crystal & case & functional & result \\
\hline
second transition state for hydrolysis of the Si–Ge bond in the SiGe cluster model Si(SiH3)2(OH)-GeH3 in water & 3 further explicit waters, in pure water, direct path with no adduct; at this point: H transfer & B3LYP-D4/C-PCM & silicon–germanium separation along the bond to the leaving group 4.154 Å; imag. freq. (abs. value) 853 cm^-1 \\
third transition state in the aqueous cleavage of the Si-Ge bond of Si(GeH3)(OH)2-GeH3 (a cluster model of SiGe) by HF with H3O⁺ & 3 further explicit waters, etchant at 1 mol/L, its parts already together, associative path; at this point: 2 H transfers & B3LYP-D4/C-PCM & silicon–germanium separation along the bond to the leaving group 4.139 Å; imag. freq. (abs. value) 756 cm^-1 \\
intermediate in the aqueous cleavage of the Si-Ge bond of Si(GeH3)(OH)2-GeH3 (a cluster model of SiGe) by water (helped by F⁻) & 3 further explicit waters, etchant at 1 mol/L, direct path with no adduct; at this point: with the bond broken and a new group on the center & B3LYP-D4/C-PCM & silicon–germanium separation along the bond to the leaving group 4.453 Å \\
first intermediate in the aqueous oxidation of the Si-Ge bond of SiH(GeH3)(OH)-GeH3 (a cluster model of SiGe) by H2O2 & 3 further explicit waters, etchant at 1 mol/L, multistep oxidation; at this point: adduct & B3LYP-D4/C-PCM & silicon–germanium separation along the bond to the leaving group 2.415 Å \\
first intermediate in the aqueous cleavage of the Si-Ge bond of Si(GeH3)2(OH)-GeH3 (a cluster model of SiGe) by water & 3 further explicit waters, in pure water, associative path; at this point: adduct & B3LYP-D4/C-PCM & silicon–germanium separation along the bond to the leaving group 2.611 Å \\
the first transition state in the aqueous oxidation of the Si-Ge bond of SiH2(OH)-GeH3 (a cluster model of SiGe) by H2O2 & 3 further explicit waters, etchant at 1 mol/L, multistep oxidation; at this point: Si-O forms and 2 H transfers & B3LYP-D4/C-PCM & silicon–germanium separation along the bond to the leaving group 2.419 Å; imag. freq. (abs. value) 548 cm^-1; r(Si–O, forming) 1.918 Å; angle between the forming bond and the leaving-group bond 92 ° \\
intermediate minimum on the reaction profile for Si–Ge scission by OH⁻ in the water-solvated SiGe model cluster SiH2(OH)-Ge(SiH3)3 & 3 further explicit waters, etchant at 1 mol/L, direct path with no adduct; at this point: with the bond broken and a new group on the center & B3LYP-D4/C-PCM & silicon–germanium separation along the bond to the leaving group 4.069 Å \\
TS2 structure for aqueous-phase Si–Ge scission of Si(GeH3)(OH)2-GeH3 (a molecular model of SiGe) by the HF2⁻ anion & 3 further explicit waters, etchant at 1 mol/L, associative path; at this point: Si-Ge breaks & B3LYP-D4/C-PCM & silicon–germanium separation along the bond to the leaving group 3.036 Å; imag. freq. (abs. value) 91 cm^-1 \\
first-formed intermediate in the aqueous reaction of OH⁻ with the SiGe model cluster SiH2(OH)-Ge(GeH3)3 that breaks the silicon–germanium bond & 3 further explicit waters, etchant at 1 mol/L, associative path; at this point: adduct & B3LYP-D4/C-PCM & silicon–germanium separation along the bond to the leaving group 2.442 Å \\
the second intermediate in the aqueous cleavage of the Si-Ge bond of SiH(GeH3)(SiH3)-GeH3 (a cluster model of SiGe) by HF & 3 further explicit waters, etchant at 1 mol/L, associative path; at this point: with the bond broken and a new group on the center & B3LYP-D4/C-PCM & silicon–germanium separation along the bond to the leaving group 3.691 Å; silicon–fluorine distance in the new bond 1.670 Å; angle between the newly formed bond and the leaving-group bond 167 ° \\
the second transition state in the aqueous cleavage of the Si-Ge bond of SiH-Ge at a corner of a ten-atom cage cut from silicon and capped with H, as on a (111) face, with Si elsewhere (a cluster model of SiGe) by OH⁻ & 3 further explicit waters, etchant at 1 mol/L, direct path with no adduct; at this point: H transfer & B3LYP-D4/C-PCM & silicon–germanium separation along the bond to the leaving group 4.121 Å; imag. freq. (abs. value) 1429 cm^-1 \\
the first transition state in the aqueous oxidation of the Si-Ge bond of SiH(OH)2-GeH3 (a cluster model of SiGe) by H2O2 & 3 further explicit waters, etchant at 1 mol/L, multistep oxidation; at this point: Si-O forms and H transfer & B3LYP-D4/C-PCM & silicon–germanium separation along the bond to the leaving group 2.406 Å; imag. freq. (abs. value) 445 cm^-1; r(Si–O, forming) 1.967 Å; angle between the forming bond and the leaving-group bond 89 ° \\
second transition state for Si–Ge bond cleavage by aqueous F⁻ in the SiGe cluster model SiHF2-GeH3 & 3 further explicit waters, etchant at 1 mol/L, associative path; at this point: Si-O forms & B3LYP-D4/C-PCM & silicon–germanium separation along the bond to the leaving group 2.442 Å; imag. freq. (abs. value) 72 cm^-1; r(Si–O, forming) 2.441 Å; angle between the forming bond and the leaving-group bond 84 ° \\
second intermediate in the aqueous oxidation of the Si-Ge bond of Si(GeH3)2(OH)-GeH3 (a cluster model of SiGe) by H2O2 & 3 further explicit waters, etchant at 1 mol/L, multistep oxidation; at this point: adduct & B3LYP-D4/C-PCM & silicon–germanium separation along the bond to the leaving group 2.497 Å \\
gaseous Si(GeH3)(OMe)3 & name: (germyl)trimethoxysilane & ωB97X-D3(BJ) & silicon–germanium distance 2.359 Å; shortest Si–O bond length (central atom to ligand) 1.632 Å; maximum centre-to-ligand Si–O distance 1.643 Å; minimum Ge-Si-O angle 106 °; ∠(Ge–Si–O)_max 113 °; minimum O-Si-O angle 106 ° \\
the first transition state in the aqueous oxidation of the Si-Ge bond of SiH2(GeH3)-GeH3 (a cluster model of SiGe) by ClO⁻ & 3 further explicit waters, etchant at 1 mol/L, multistep oxidation; at this point: Si-O forms & B3LYP-D4/C-PCM & silicon–germanium separation along the bond to the leaving group 2.397 Å; imag. freq. (abs. value) 82 cm^-1; r(Si–O, forming) 2.309 Å; angle between the forming bond and the leaving-group bond 80 ° \\
second intermediate in the aqueous oxidation of the Si-Ge bond of Si(GeH3)(OH)2-GeH3 (a cluster model of SiGe) by H2O2 with F⁻ & 3 further explicit waters, etchant at 1 mol/L, its parts already together, multistep oxidation; at this point: with the bond broken and a new group on the center & B3LYP-D4/C-PCM & silicon–germanium separation along the bond to the leaving group 4.249 Å; silicon–fluorine distance in the new bond 1.627 Å; angle between the newly formed bond and the leaving-group bond 108 ° \\
the third transition state in the aqueous cleavage of the Si-Ge bond of Si(GeH3)(OH)2-GeH3 (a cluster model of SiGe) by HF with acetic acid & 3 further explicit waters, etchant at 1 mol/L, its parts already together, associative path; at this point: 2 H transfers & B3LYP-D4/C-PCM & silicon–germanium separation along the bond to the leaving group 4.491 Å; imag. freq. (abs. value) 692 cm^-1 \\
aqueous Si(GeH3)(OH)2-GeH3 & before any attack on the bond shown by the dash & B3LYP-D4/C-PCM & silicon–germanium separation along the bond to the leaving group 2.399 Å \\
second transition state in the aqueous cleavage of the Si-Ge bond of Si(OSiH3)2(GeH3)-GeH3 (a cluster model of SiGe under its native oxide) by OH⁻ & 3 further explicit waters, etchant at 1 mol/L, associative path; at this point: Si-Ge breaks & B3LYP-D4/C-PCM & silicon–germanium separation along the bond to the leaving group 2.817 Å; imag. freq. (abs. value) 64 cm^-1 \\
TS2 (SiH2F-GeH3 + HF, Si–Ge cleavage, SiGe cluster model, aq.) & 3 further explicit waters, etchant at 1 mol/L, associative path; at this point: Si-Ge breaks & B3LYP-D4/C-PCM & silicon–germanium separation along the bond to the leaving group 2.929 Å; imag. freq. (abs. value) 105 cm^-1 \\
second transition state in the aqueous cleavage of the Si-Ge bond of Si(GeH3)(OH)2-GeH3 (a cluster model of SiGe) by HF with acetic acid & 3 further explicit waters, etchant at 1 mol/L, its parts already together, associative path; at this point: Si-Ge breaks & B3LYP-D4/C-PCM & silicon–germanium separation along the bond to the leaving group 3.154 Å; imag. freq. (abs. value) 63 cm^-1 \\
first transition state in the aqueous oxidation of the Si-Ge bond of SiH(SiH3)2-GeH3 (a cluster model of SiGe) by HO2⁻ & 3 further explicit waters, etchant at 1 mol/L, multistep oxidation; at this point: Si-O forms & B3LYP-D4/C-PCM & silicon–germanium separation along the bond to the leaving group 2.391 Å; imag. freq. (abs. value) 80 cm^-1; r(Si–O, forming) 2.274 Å; angle between the forming bond and the leaving-group bond 85 ° \\
second transition state in the aqueous cleavage of the Si-Ge bond of Si(GeH3)(OH)2-GeH3 (a cluster model of SiGe) by water (helped by ethylenediamine) & 3 further explicit waters, etchant at 1 mol/L, associative path; at this point: Si-Ge breaks and H transfer & B3LYP-D4/C-PCM & silicon–germanium separation along the bond to the leaving group 3.021 Å; imag. freq. (abs. value) 89 cm^-1 \\